Computed values

1. fluorinated m-ZrO2(-111), F areal density 18.0 × 10¹⁴ cm⁻², reaction Zr* + F* + CH4(g) → Zr(CH3)* + HF(g) at a top Zr atom (originally bonded to 6 F; already out on the surface, 6.4 Å from its lattice site), on a reconstructed surface, cell area 1.33 nm²: RPBE//r2SCAN+rVV10 (remark: not checked against measurements; includes a rearrangement of the surface; the surface has many rebuilt forms, and lower ones may exist; the surface is metastable, as it has a lower form) reaction energy for uptake of the ligand 4.38 eV
2. α-AlF3(01-12) at its sixfold site, reaction Al(hfac)* + F* + Hhfac(g) → Al(hfac)2* + HF(g) at a top Al atom (originally bonded to 6 F), 1.92 nm² cell: RPBE//r2SCAN+rVV10 (remark: not checked against measurements; a state may be metastable) reaction energy for uptake of the ligand 1.93 eV
3. β-ZrF4(100) slab with one ZrF4 unit added, reaction ZrH2* + F* + H2(g) → ZrH3* + HF(g) at the added Zr atom (originally bonded to 6 F), periodic surface cell, 1.54 nm² in area: RPBE//r2SCAN+rVV10 (remark: not checked against measurements) reaction energy for uptake of the ligand 1.65 eV